According to SOGGA, a neutral indium vacancy defect (Vac_In) (site 2 of 3) in monoclinic Ag6BaIn6 in No. 12 (26-atom cell, from the pure elements) (remark: doubtful: it includes the strain energy of another functional's geometry) has a formation enthalpy of 1.60 eV.
At the hybrid DFT (HSE06) level, a neutral N interstitial in Ti3In in Fm-3m (32-atom cell, Ti-rich) (remark: doubtful: it includes the strain energy of another functional's geometry) shows a formation enthalpy of -2.40 eV.
At the DFT-PBEsol level, a neutral Si vacancy in Ti8PdSi2Sb4 in C2 (30-atom cell, from the pure elements) (remark: doubtful: it relaxed to a cell whose proportions differ from the given one's by over 8%) shows a formation enthalpy of 4.26 eV.
According to PET-OMAD-S (machine-learned potential), a neutral In-on-Ga antisite (next to 4 Sb) in InGa3P2Sb2 in P-4m2 (32-atom cell, from the pure elements) has a formation enthalpy of 0.38 eV.
At the r²SCAN+D3(BJ)-ATM level, a neutral Au vacancy in Hf3AuN in Pm-3m (40-atom cell, from the pure elements) shows a formation enthalpy of 4.68 eV.
According to DFT (LDA), a neutral germanium vacancy defect (Vac_Ge) (site 1 of 2) in orthorhombic Ba2CuGe3 in No. 69 (24-atom cell, from the pure elements) (remark: doubtful: it includes the strain energy of another functional's geometry) has a formation enthalpy of 2.04 eV.
According to PET-OMat-S (machine-learned potential), a neutral aluminum vacancy defect (Vac_Al) (8-fold site) in tetragonal Al3NiPt4Y2 in No. 115 (30-atom cell, from the pure elements) has a formation enthalpy of 2.03 eV.
At the DFT-PBEsol level, a neutral Sn vacancy in CuSnSb in P3m1 (27-atom cell, from the pure elements) (remark: doubtful) shows a formation enthalpy of 1.28 eV.